Simulation summary

According to WC, a sheet of Pt3TeSSe4 (remark: doubtful: it includes the strain energy of another functional's geometry) has an E_mix (reference: Pt₃S₂Se₄ and Pt₃Te₂Se₄ sheets of the same type) of 13.34 meV/atom.